Calculated properties

Calculations on ordered ZnSe₀.₆Te₀.₄ (R3m, No. 160) with PBEsol yield a CBM effective mass of 0.08 m_e. Calculations on Y₃CoTe (P2₁/m, No. 11) with PBEsol yield a unit-cell parameter a of 7.994 Å, a unit-cell parameter b of 3.875 Å, a unit cell dimension c of 8.349 Å, a mass per unit volume of 6.061 g/cc, a ⟨dNN⟩ of 2.823 Å and a β (conventional cell) of 106.2 °. Calculations on Ag₂Au₆Sn (Imm2, No. 44) with r2SCAN yield a formation enthalpy of -0.03 eV per atom. Calculations on BaMgSnAs2 (Cmc21) with PBEsol yield a calculated band-gap energy of 0.00 eV. With PBEsol, we obtain for selenium incorporated on the fluorine sublattice (site 1 of 3) in ZnInF₅ (C2/c, No. 15) (1 in every 20 substituted) a total spin magnetic moment of the cell of 1 μ_B and a largest atomic spin magnetic moment of 0.571 μ_B. Calculations on Cs₃Cl₂Br(112̄0) surface (P3̄m1, No. 164) (9.9-Å-thick slab) with PET-OMat-S (machine-learned potential) yield a specific surface energy of 0.16 J/m2. Calculations on Nb₂Pd₉Sb (P4/mmm, No. 123) with r²SCAN+SOC yield a density of states within about 0.4 eV of the Fermi energy of 0.635 states/eV per atom. Calculations on BaMg₂AgGa (I4mm, No. 107) with PBEsol yield a density of states within about 0.4 eV of the Fermi energy of 0.702 states/eV per atom.